First-principles data

formula, theory, remark, step-down hop rate per path at 25 °C [s⁻¹], step-down hop rate per path at 100 °C [s⁻¹], step-down hop rate per path at 250 °C [s⁻¹], step-down hop rate per path at 400 °C [s⁻¹]
single Cu adatom at an A-type step on Cu(111) with Zn in every other edge site, transition-state theory on r2SCAN+rVV10, this method missed its lab check on barriers; the added element's arrangement is assumed, 90, 11000, 2.7e+06, 5.6e+07